First-principles data

With r²SCAN, we obtain for a RuGa/H-terminated diamond (001) stack an interfacial energy γ of 1.23 J/m2.
Calculations on the crystalline Ti3Ru/HfO2 interface, with 4.5 O/nm² at the interface with r²SCAN (remark: a learned potential made the glass) yield a work function of the separated electrode of 4.243 eV and an unrelaxed W_sep of 4.078 J/m2.
Calculations on Pd (001)/W-terminated tungsten carbide-structured WC (0001) with r2SCAN+rVV10 yield an ideal work of separation of 5.52 J/m2, a W_ad (capped at 2γ_metal) of 4.20 J/m2, a Young contact angle θ_Y of 0 degrees and an interface distance d_int of 2.09 Å.
Calculations on TiCr2 on ZnSe(110) with r²SCAN yield an interfacial energy γ of 0.72 J/m2.
With r2SCAN+rVV10 with HSE06 band edges, we obtain for a vertical TiNBr/arsenene heterostructure of monolayers (remark: unreliable, as it has next to no gap; this method failed a lab check: barrier for holes) an E_v(bottom layer) - E_v(top layer) of 0.991 eV.
With r2SCAN+rVV10 with HSE06 band edges, we obtain for P-4m2 CdZnTe2(100) [zincblende (110)] on Pm-3m SrTiO3(110) an E_v(film) - E_v(substrate) of 2.37 eV and an E_c(film) - E_c(substrate) of 0.56 eV.
Calculations on a BaPd (010)/Si (110) stack with r2SCAN+rVV10 (remark: this method failed a lab check: work of separation) yield an ideal work of separation of 1.76 J/m2.
Calculations on TiTe2 (0001) on an As2Te3 (001) substrate with r2SCAN+rVV10 with HSE06 band edges (remark: this method failed a lab check: a barrier's change between two metals on one substrate) yield an electron barrier height of 0.55 eV and a hole barrier height of 0.12 eV.
Calculations on CoSn2 on Ga2AsSb(001) with r2SCAN with HSE06 band edges (remark: this method failed its lab check) yield an electron barrier height of 0.19 eV and a hole barrier height of 0.23 eV.
With r2SCAN+rVV10, we obtain for I41/amd Sn(101) on I-42m Cu2CdGeSe4(103) (remark: this method failed a lab check: work of separation) an ideal work of separation of 0.76 J/m2.
Calculations on Nb3Mn on amorphous HfO2 with r²SCAN (remark: a learned potential made the glass) yield a work function of the separated electrode of 3.789 eV and an unrelaxed W_sep of 3.170 J/m2.
Calculations on ScPt3 (110) on a CuGaSe2 (110) substrate with r2SCAN+rVV10 with HSE06 band edges (remark: this method failed a lab check: a barrier's change between two metals on one substrate) yield an electron barrier height of 0.61 eV and a hole barrier height of 0.75 eV.